DFT results

[r2SCAN+rVV10 shifted to the HSE06 gap] Rb4LaNp3S8 in R-3m: calculated optical absorption onset relative to Eg = 0.08 eV, direct absorption onset at α = 10 μm⁻¹ = 2.18 eV, direct absorption coefficient at 589 nm = 9.2 per μm, η_max of an ideal 0.5 μm thick solar cell (direct transitions only) = 28.1 %
[r2SCAN meta-GGA] TaRh5Zn4 in P4/mmm: Rh–Zn nearest-neighbor distance = 2.56 Å, Ta–Rh nearest-neighbor distance = 2.65 Å
[r2SCAN meta-GGA] Ti3CO in C2/c: hyperbolic spectral bandwidth Δ(ħω) = 0.00 eV, average interband ε₂ between 800 and 2500 nm = 41
[r2SCAN meta-GGA] TiNi4P2 in P42/mnm (remark: metallic, and in good metals electrons carry most of the heat): ratio of bulk to shear moduli (K/G) = 2.66, longitudinal speed of sound = 6.64 km s⁻¹, sound velocity vT (shear mode) = 3.32 km s⁻¹, average sound speed v_avg = 3.73 km s⁻¹, Debye temperature = 491 K, minimum lattice thermal conductivity κ_min = 1.4 W/m·K
[r2SCAN meta-GGA] Mg6ZnIn in P4/mmm: ε1 at 633 nm = -30, imaginary part of the dielectric constant at a wavelength of 633 nm = 12
[r2SCAN meta-GGA] NbNiAu in P-6m2: density of states at the Fermi level = 0.74 per eV per atom
[r2SCAN+rVV10] Sn3O2F2 in Pnma: 5s-projected electron count per Sn site in the occupied bands = 1.6, Sn 5s-band center vs. VBM (occupied states) = -4.56 eV, 5p-projected electron count per Sn site in the occupied bands = 1.1, Sn 5p-band center vs. VBM (occupied states) = -3.53 eV, 2p-projected electron count per O site in the occupied bands = 5.0, O 2p-band center vs. VBM (occupied states) = -4.46 eV
[r2SCAN meta-GGA] Y5Ni2Sb in I4/mcm: ρλ figure of merit along the worst transport axis = 30.4 ×10⁻¹⁶ Ω m²